Calculations on CsGeO6I [P312, No. 149] with vdW-DF3-opt2 yield an effective mass of electrons of 0.59 m_e.
Calculations on Ba3Ga2O6 [I4/mmm, No. 139] with HSE06 yield an effective mass of electrons of 0.39 m_e.
Calculations on AgZnNbO4 [I-4, No. 82] (-1.5% (001) biaxial strain) with HSE06 yield an effective mass of electrons of 0.62 m_e.
Calculations on CsRbSb2O5 [P1, No. 1] with WC yield an effective mass of electrons of 2.01 m_e.
Calculations on NaCdI3 [R-3, No. 148] (-1% (0001) biaxial strain) with vdW-DF2 yield an effective mass of electrons of 0.25 m_e.
Calculations on RbIBr2 [R-3m, No. 166] (uniaxial strain ∥ [0001]: +1.2%) with HSE06 yield an effective mass of electrons of 0.73 m_e.
Calculations on thortveitite-type In2Ge2O7 (under +3% shear between [001] and [010]) with r2SCAN+D3(BJ) yield an effective mass of electrons of 0.26 m_e.
With HSE06, we obtain for chalcopyrite AgInS2 (-1.5% axial strain along [110] at fixed cross-section) an effective mass of electrons of 0.16 m_e.